Task: estimate the r2SCAN+rVV10 result for the (110) TiNbSi4 surface in F222 (6.3 Å film).
Answer: D(E) averaged from about 0.2 eV below to about 0.2 eV above EF 0.571 states/eV per atom

Q: What does r²SCAN give for the (010) Sn2Si2Ge3C surface in Cm (3.9 Å film)?
A: The work function Φ is 4.6 eV.

Q: What does r²SCAN give for TiMoSi in Ima2?
A: The length of lattice vector a is 4.950 Å, the b lattice parameter is 6.018 Å and the c is 5.956 Å.

Task: estimate the SevenNet-l3i5 (machine-learned potential) result for the (010) Ni2GaBi surface in Pmc21 (6.0 Å film).
Answer: specific surface energy 0.4 J m-2

Task: estimate the AM05 result for Ru in Fm-3m.
Answer: D(E) averaged from about 0.4 eV below to about 0.4 eV above EF 0.981 states/eV per atom

Task: estimate the HSE06@PBE result for a sheet of BiSb3Se2Te4 in Cm (2 layers) (remark: doubtful).
Answer: conduction band minimum below the vacuum level 4.2 eV

Q: What does vdW-DF-cx give for the (001) scheelite-type ZrGeO4 surface (7.9 Å film)?
A: The conduction band minimum below the vacuum level is 3.5 eV.

Task: estimate the revPBE result for a Pb-on-Ti substitution (site 2 of 2) in Ti2NbVO8 in P1 (1 in 6).
Answer: net μ_spin per cell 4 μ_B and maximum spin magnetic moment on a single atom 1.440 μ_B

Q: What does PBE+D3(BJ) give for WMoSe4 in C2/m?
A: The mean atomic volume is 20 A^3/atom.

Q: What does r²SCAN give for a Co-on-Fe substitution in ε-FeSi (1 in 16) (remark: doubtful: the cells may be in different spin or electronic states, so their differences needn't come from the stated change)?
A: The length of lattice vector a is 4.433 Å, the average distance from the dopant site to its 13 nearest neighbors is 2.533 Å and the atomic volume change ΔΩ/Ω0 is 1.950 %.

Task: estimate the GGA-PBEsol result for the (0001) quartz-type GeO2 surface (7.6 Å film).
Answer: conduction band minimum below the vacuum level 5.4 eV

Task: estimate the GGA-PBEsol result for TiAu4 in C2/m (remark: doubtful).
Answer: D(E) averaged from about 0.4 eV below to about 0.4 eV above EF 0.486 states/eV per atom

Task: estimate the r²SCAN result for a C-on-N substitution (site 6 of 6) in Sc3YAl2N6 in Cm (16.7% C).
Answer: length of lattice vector a 11.98 Å, b lattice parameter 3.545 Å, c 7.794 Å, average distance from the dopant site to its 5 nearest neighbors 2.314 Å and atomic volume change ΔΩ/Ω0 3.155 %

Task: estimate the PET-MAD-S 1.6 (machine-learned potential) result for the (010) Na3In2CoO6 surface in C2/m (14.1 Å film).
Answer: specific surface energy 1.5 J m-2

Task: estimate the GGA-PBE result for a F-on-O substitution (5-fold site) in BaBe3O4 in P-62c (1 in 32).
Answer: net μ_spin per cell 1 μ_B and maximum spin magnetic moment on a single atom 0.030 μ_B

Task: estimate the GGA-PBEsol result for a neutral Ga vacancy (next to 1 As and 3 P) in CuPt-ordered Ga2PAs in R3m (28-atom cell, from the pure elements).
Answer: formation energy 4.0 eV

Task: estimate the MACE-MPA-0 (machine-learned potential) result for RuRhCoAl3 in Amm2.
Answer: lowest ω_opt(Γ) (< 0 if imaginary) 140.7 cm-1

Q: What does SevenNet-l3i5 (machine-learned potential) give for ScGa3N4 in Pm-3m?
A: The excess enthalpy over a mechanical mixture of Fm-3m ScN and Fm-3m GaN is 12.39 meV per atom.

Task: estimate the PET-OMat-S+D3(BJ) (machine-learned potential) result for a two-dimensional (2D) nanosheet of Sn2S3Se in Pmc21 (2 layers).
Answer: cleaving energy 0.3 J m-2

Q: What does rev-vdW-DF2 give for a sheet of WMo2S3Se3 in Cm (2 layers) (remark: doubtful)?
A: The conduction band minimum below the vacuum level is 3.9 eV.

Q: What does SevenNet-l3i5+D3(BJ) (machine-learned potential) give for the (11-20) hexagonal-diamond Ge surface in P63/mmc (10.0 Å film, hydrogen-capped)?
A: The surface energy referenced to the bulk and molecular H2 is 0.593 J m-2.

Task: estimate the r²SCAN result for BaSr3Zr2Sn2O12 in I4mm.
Answer: heat of formation -3.0 eV/atom

Task: estimate the LDA result for Ca2MoWO8 in I-4.
Answer: polycrystalline transverse sound velocity 2.429 km/s and Debye temperature from elastic constants 353.2 K

Task: estimate the PBE+D3(BJ) result for Ga2NP in P3m1.
Answer: D(E) averaged from about 0.2 eV below to about 0.2 eV above EF 0.079 states/eV per atom